Calculated properties

Ti2ZrS6 in P-31m
functional: HSE06
calculated smallest valence-to-conduction band separation at the same k-point: 1.59 eV

PbPt8 in I4/mmm
functional: PBE
ρ: 19.82 g cm⁻³
formation energy ΔEcp relative to the most competing phases: 58 meV atom⁻¹
atomization energy per atom: 5.24 eV/atom
total DOS at the Fermi energy: 1.21 per eV per atom

CuCrO5As in C2/c
functional: r2SCAN+U
volume: 11.2 Å³/atom

Ag3FeAs2O8 in C2/m
functional: r2SCAN+U
net magnetic moment μ: 0.00 μ_B/atom